Calculated properties

We ran r2SCAN (VASP) on O2 on Os(0001) at -4% strain, with oxygen at 1/2 ML and found that its O2 dissociation barrier is 0.26 eV, its O2 dissociative adsorption energy is -2.66 eV and its work function before O2 arrives is 5.86 eV. When O2 on a monolayer of W on Re(0001), with oxygen at 1/4 ML is calculated with PET-MAD (a learned potential), the O2 dissociation barrier is 0.00 eV and the O2 dissociative adsorption energy is -10.7 eV. We ran r2SCAN (VASP, spin orbit: False) on O2/Re(0001) (strain ε = -4.9%, θ_O = 1/2 ML) and found that its O2 dissociation barrier is 0.27 eV, its O2 dissociative adsorption energy is -6.08 eV and its work function before O2 arrives is 5.83 eV. We ran PET-MAD (a learned potential) on O2 on Co(0001), with oxygen at 3/4 ML and found that its O2 dissociation barrier is 0.00 eV and its O2 dissociative adsorption energy is -3.12 eV.